Computed values

At the r2SCAN level, Zn3AlCrN4 [P2_1/c] shows a theoretical Eg (direct) of 1.82 eV.

At the HSE06 level, K4(CN)2S [Pbam] shows a theoretical Eg (direct) of 3.77 eV.

At the HSE06 level, BaPoO3 [R3c] shows a theoretical Eg (direct) of 2.94 eV.

At the HSE06 level, La3InO6 [Cmc2_1] shows a theoretical Eg (direct) of 4.41 eV and a bandgap calculated with spin–orbit coupling (SOC) of 4.25 eV.

According to HSE06, MgCrS2 [C2/c] has a theoretical Eg (direct) of 1.79 eV.

According to HSE06, BaBeO2 [Cmce] has a theoretical Eg (direct) of 5.66 eV.

According to r²SCAN+rVV10, Ga3S7 [Cm] has a theoretical Eg (direct) of 1.13 eV.

According to HSE06, ZrSn2O4 [P4/mmm] has a theoretical Eg (direct) of 2.66 eV and a bandgap calculated with spin–orbit coupling (SOC) of 2.66 eV.

According to r2SCAN, LaGaMoO6 [P2_1/m] has a theoretical Eg (direct) of 2.71 eV.

According to HSE06, radium iodide [Fm-3m] has a theoretical Eg (direct) of 4.71 eV and a bandgap calculated with spin–orbit coupling (SOC) of 4.46 eV.

At the HSE06 level, YMn2CmO3Se2 [C222] shows a theoretical Eg (direct) of 2.90 eV, a crystallographic density Dx of 6.85 g/cm3 and a ΔE vs. competing phases of 60 meV atom⁻¹.

At the r²SCAN+U+rVV10 level, MoSeF7 [P-1] shows a theoretical Eg (direct) of 3.36 eV.

At the r2SCAN level, silver diphosphide [P2_1/c] shows a theoretical Eg (direct) of 0.89 eV.

At the HSE06 level, Hf3Pt4Sb4 [I-42m] shows a theoretical Eg (direct) of 1.88 eV.

At the r²SCAN+U level, SrMnGa2O6 [P2_1/c] shows a theoretical Eg (direct) of 1.74 eV.

At the HSE06 level, RhSeF [P6_3mc] shows a theoretical Eg (direct) of 3.06 eV.

At the r²SCANh level, NiCoO3 [R3] shows a theoretical Eg (direct) of 1.63 eV, a crystallographic density Dx of 6.39 g/cm3 and a ΔE vs. competing phases of 43 meV atom⁻¹.

According to HSE06, Rb2CuPd2S4 [Cmcm] has a theoretical Eg (direct) of 1.37 eV.

According to r²SCAN+U, Cu3FeRh4O9 [P-6m2] has a theoretical Eg (direct) of 0.96 eV.

In experiments on MgSe (zinc blende, F-43m), the band gap is 4.05 eV (300 K). According to r2SCAN, rock-salt magnesium selenide [Fm-3m] has a theoretical Eg (direct) of 3.43 eV.

According to r²SCAN+rVV10, Sn3GeTe4 [Pm] has a theoretical Eg (direct) of 0.69 eV.

According to r2SCAN, Ca3NbO5 [P2_1/c] has a theoretical Eg (direct) of 1.23 eV.

According to r²SCAN+rVV10, La2PtO5 [C2/m] has a theoretical Eg (direct) of 2.12 eV.

At the r2SCAN level, ScGeNbO6 [Pbca] shows a theoretical Eg (direct) of 3.28 eV.